{"formula": "Rh2SbAsSe2", "sg": "P2_1", "xc": "r2SCAN+SOC", "hole conductivity effective mass (directional harmonic mean) [m₀]": 0.357, "energy of mixing ΔE_mix (reference states: RhSbSe and RhAsSe, both in space group P213) [meV atom⁻¹]": 26.19}